{"formula": "LaMnNP", "sg": "P4/nmm", "case": "(110)-layered antiferromagnetic order", "xc": "DFT-LDA", "magnetic moment per atom [Bohr magnetons per atom]": 0.00}
{"formula": "AuLi8", "sg": "I4/mmm", "xc": "PET-MAD-S 1.6 (machine-learned potential)", "remark": "without LO-TO splitting", "maximum zone-center phonon frequency (no LO-TO splitting) [cm-1]": 371}
{"formula": "CuGeU", "sg": "P-6m2", "xc": "DFT (r2SCAN)", "cell volume per atom [Å^3/atom]": 19.8}
{"formula": "CuF6Rb2Rh", "sg": "Fm-3m", "xc": "DFT (PBEsol)", "bulk modulus [GPa]": 76}